crystal; space group; case; method; remark; result
HfSi2N4; #164; -; HSE06; -; atomic volume 12 A^3/atom
NiHf3S6; R3; interstitial H; r2SCAN, against HSE06's band edges; -; "EC − ED 0.25 eV; distance of the deepest charge transition level from the closer band edge 0.25 eV; acceptor transition level relative to the valence band maximum 0.95 eV; formation energy of H_i⁺ at the VBM 0.80 eV"
MgCo2Al6O12; #141; -; r2SCAN+U+rVV10; -; "max. atomic moment 2.48 Bohr magnetons; μ_0M_s 0.00 T; magnetic energy difference ΔE = E_other − EFM (lowest-energy other order) -7 meV per magnetic atom"
LaLuSi2Se6; R3; -; r²SCAN; -; net magnetization 0.0 μB per atom
Al2Hf2O7; #227; -; PBEsol; -; net magnetization 0.0 μB per atom
Sr4BeSb2Te2; #131; -; r2SCAN+rVV10; -; "theoretical density 4.78 g/cm³; energy above the convex hull of competing phases 33 meV per atom; cohesive energy 3.86 eV per atom"
Ni2Sn4Te; #164; -; r²SCAN; -; net magnetization 0.0 μB per atom
MgWN2; #186; -; r²SCAN; -; theoretical minimum direct energy gap 1.51 eV
Y6RhSe5; C2/m; (10-1) surface; r²SCAN; -; vacuum work function 2.9 eV
CsBe2ScAl6V2O18; #166; -; r²SCAN; -; "theoretical density 3.53 g/cm³; energy above the convex hull of competing phases 43 meV per atom; cohesive energy 6.22 eV per atom"
Rh2SiSb; #11; -; PBEsol; -; "theoretical density 9.17 g/cm³; energy above the convex hull of competing phases 59 meV per atom; Fermi-level density of states 0.18 per eV per atom"
Ni7CuSi4; #189; -; r²SCAN; -; "theoretical density 7.49 g/cm³; cohesive energy 5.07 eV per atom; Fermi-level density of states 0.302 per eV per atom"
CsBa6HfRu4O18; #164; -; r2SCAN+rVV10; -; "theoretical density 6.36 g/cm³; energy above the convex hull of competing phases 12 meV per atom; cohesive energy 5.68 eV per atom; Fermi-level density of states 0.12 per eV per atom"
(110)-oriented C15 HfCo2 surface; -; -; r²SCAN; -; surface energy σ 2.6 J m-2
BaBe(PO4)F; P21/c; -; r²SCAN; -; bulk elastic modulus 77 GPa
ScTi7N8; #225; -; r²SCAN; -; "G-modulus 197 GPa; E-modulus 481 GPa"
InSn2Te2I; #63; -; HSE06; -; theoretical electronic band gap 0.2 eV
SrCo2F6; #162; -; HSE06; the magnetic order is undecided; net magnetization 0.7 μB per atom
Tl2Ge3S4; #164; orbitals: Ge S Tl; r2SCAN+rVV10; -; "exfoliation energy 24.0 meV/Å^2; monolayer VBM Ge(s) fraction 23 %; Ge p contribution to the monolayer valence band maximum 11 %; monolayer VBM S(s) fraction 10 %; S p contribution to the monolayer valence band maximum 41 %; monolayer VBM Tl(s) fraction 0.00 %"
HfTiO4; #13; -; the study of doping limits (r2SCAN, against HSE06's band edges); -; "p-type doping limit above the VBM 1.66 eV; EC − EF at the n-type doping limit 0.23 eV"
(110)-oriented Ir2AgSn surface; #225; slab: large; r²SCAN; -; "adsorption energy of H2O calculated with the r²SCAN functional -0.34 eV; adsorption energy of NH3 calculated with the r²SCAN functional -0.95 eV; H2O adsorption energy minus NH3 adsorption energy with the r2SCAN meta-GGA functional 0.60 eV"
Bi3AsO6; #2; -; HSE06; -; theoretical minimum direct energy gap 3.62 eV
InAlSb2; P-4m2; -; an optimally tuned hybrid with spin-orbit coupling; -; theoretical electronic band gap 1.1 eV
PbZn(BO3)2; #13; -; r2SCAN+rVV10; -; "G-modulus 65 GPa; E-modulus 172 GPa"
Cu2CdTiO4; #13; -; HSE06; -; theoretical electronic band gap 2.6 eV
SrIn2Se2S2; #66; -; HSEsol; -; "theoretical minimum direct energy gap 2.96 eV; theoretical fundamental gap including spin–orbit effects 2.88 eV; theoretical density 4.76 g/cm³; energy above the convex hull of competing phases 12 meV per atom"
GdCu11AlNb3O16; P1; -; r²SCAN; the magnetic order is undecided; net magnetization 0.2 μB per atom
Ag7MnTiV7O8F32; #1; -; r²SCAN; -; formation energy -2.6 eV per atom
LiSiB6; Imma; -; r²SCAN; -; net magnetization 0.0 μB per atom
(0001)-oriented Hf6Ta3Sn4C6 surface; #164; -; r²SCAN; -; vacuum work function 5.1 eV
Co4Mn9O26; C2/c; -; r2SCAN+U+rVV10; -; "sliding energy barrier 0.20 meV/Å^2; sliding barrier ΔE_slide (larger value if there are two inequivalent gaps) 0.20 meV/Å^2"
K2Sc6Se3S6; P-31m; -; r²SCAN; -; bulk elastic modulus 49 GPa